Within r2SCAN+rVV10, the (001) face of tetragonal RaO2 (I4/mmm) is found to have a surface energy of 0.49 J m-2.
Ba4Fe3Cr(SO4)8 (P1) was studied in r2SCAN+U, where its enthalpy of formation equals -2.04 eV atom⁻¹.
tetragonal ruthenium dioxide (P4_2/mnm) was studied in r²SCAN, where its maximum local moment m_max equals 0.75 μ_B, its μ_0M_s equals 0.00 T, its absolute spin polarisation at the Fermi level equals 0.00 % and its ferromagnetic stabilization energy relative to the lowest competing magnetic order equals -30.5 meV per magnetic atom.
Within r²SCAN, SrIrSb (P213) is found to have an enthalpy of formation of -0.70 eV atom⁻¹.
tetragonal strontium fluoroberyllate (I4_1/amd) (anion: F) was studied in r²SCAN, where its ΔE_rxn for hydrolytic decomposition yielding HF equals 0.47 eV per H₂O.
Within r²SCAN, orthorhombic Al3Rb3Cs6H4F14 (Immm) is found to have a ρ of 4.23 g/cm^3, an energy relative to competing phases of 7 meV/atom and a crystal binding energy relative to isolated atoms of 4.03 eV atom⁻¹.
orthorhombic Pt2PdCo2 (Cmmm) was studied in r²SCAN, where its total magnetic moment per atom equals 1.05 μB/atom.
The (110) face of cubic SnHfBa2O6 (Fm-3m) was studied in r²SCAN, where its surface energy equals 1.46 J m-2.
Within r2SCAN+rVV10, orthorhombic GaNaSe2 (Fdd2) is found to have an atomic volume of 25.0 A^3/atom.
Within r2SCAN+U, Ruddlesden–Popper Fe2Sr3O5F2 is found to have a total magnetic moment per atom of 0.00 μB/atom.
triclinic Ba4Mn4MoO28P7 (P1) was studied in r2SCAN+U, where its ferromagnetic stabilization energy relative to the lowest competing magnetic order equals -15 meV per magnetic atom.
Within r2SCAN+rVV10, PbTiI6 (P-3m1) is found to have a shear modulus G of 4 GPa and an elastic modulus of 10 GPa.